Computed values

Formula; Case; Theory; Remark; Result
the reaction Mo(C6H6)(CO)2* → Mo(C6H6)(CO)* + CO* on Mo(110); -; optB88-vdW//rev-vdW-DF2; "this method puts whole depositions too far uphill; close to its periodic image, so may depend on the cell's size"; reaction energy (each species adsorbed separately) 0.05 eV
the reaction MoONCl2* + H* → MoONCl* + HCl* on Mo/N-terminated β-Mo2N(001); -; RPBE//rev-vdW-DF2; this method puts whole depositions too far uphill; reaction energy (each species adsorbed separately) 1.70 eV
amorphous phase of MgSiO3; reaction Si-O + NH3 → Si-NH2 + H-O of one molecule with one Si-O bond, single representative site, bond length 1.62 Å, nearest neighbors 4 O for the attacked Si and 1 Si and 3 Mg for the leaving O, whose other bonds lie at 80°, 128° and 139° to the breaking bond; PBE0-D3(BJ) on r2SCAN+rVV10 geometries; "the same calculation in r2SCAN+rVV10 missed its lab check on reaction energies; a learned potential made the glass; other bonds change too; the search is unsure in glasses with a metal; includes a settling of the glass itself; counted from a lower form of the glass"; reaction energy (from the free gas and the empty glass, negative if favourable) 1.56 eV
reaction Co(EtCp)* + O* → Co(cyclo[C(CHCH3)CHCHCHCH])* + OH* on Co(0001); -; optB88-vdW//rev-vdW-DF2; this method puts whole depositions too far uphill; reaction energy (each species adsorbed separately) 0.64 eV
AlH(N(CH3)3)* → Al(N(CH3)3)* + H* on the Al/Ni-terminated NiAl(110) surface; -; rev-vdW-DF2; this method puts whole depositions too far uphill; reaction energy (each species adsorbed separately) -0.01 eV
TiCl2(a) → TiCl(a) + Cl(a) on the Al-terminated (110) face of Al3Ti; -; optB88-vdW//rev-vdW-DF2; this method puts whole depositions too far uphill; reaction energy (each species adsorbed separately) 0.64 eV
amorphous HfO2 with 6.7 OH per nm²; reaction Hf(NO3)4 → Hf(NO3)3* + NO3*, 1.19 nm² cell; HSE06-D3(BJ)//r2SCAN+rVV10; "not checked against measurements; one patch of a glass that a learned potential made"; reaction energy (from the separated reactants to the adsorbed products) -2.77 eV
the reaction CH3CCHCCH2* → CH3CCH* + CH2C* on Al/Rh-terminated RhAl(110); -; r2SCAN+rVV10//rev-vdW-DF2; not checked against measurements; reaction energy (each species adsorbed separately) 0.19 eV